## C6H16N6NiS2 (P-1)
r2SCAN+rVV10 results
average electron effective mass: 2.10 m_e

## CrO6WY (Pna21)
r2SCAN+U results
average electron effective mass: 1.60 m_e

## C10H10Cl2N2O8 (P21/c)
r2SCAN+rVV10 results
average electron effective mass: 4.60 m_e

## AsO6RbSe (P312)
DFT-r2SCAN results
average electron effective mass: 0.67 m_e

## O4SiSr2 (P21/m)
DFT-r2SCAN results
average electron effective mass: 0.48 m_e

## SrCPH6I3 (Pm)
DFT-r2SCAN results
average electron effective mass: 0.56 m_e

## GaNH2 (P3m1)
r2SCAN+rVV10 results
average electron effective mass: 0.31 m_e

## Cs3F8Hg2Na (P-3m1)
DFT-r2SCAN results
average electron effective mass: 0.76 m_e

## K2Nd(NO3)5·2H2O (Fdd2)
DFT-r2SCAN results
average electron effective mass: 20.00 m_e

## CaPS4 (P-1)
r2SCAN+rVV10 results
average electron effective mass: 1.90 m_e

## CeCl8InK2 (P2/m)
r2SCAN+U results
average electron effective mass: 24.00 m_e

## BrISe2 (C2/c)
r2SCAN+rVV10 results
average electron effective mass: 0.25 m_e